Calculated properties

r²SCAN+rVV10 predicts that AsH3 adsorbed on fluorinated monoclinic ZrO2(-111), with 18.0 F per nm² (coverage 0.75 per nm², intact) (remark: the surface is metastable, as it has a lower form; a bond of the surface opens) has a net Bader charge of the adsorbate of 0.15 e and an adsorption-induced vacuum level shift of -0.41 eV.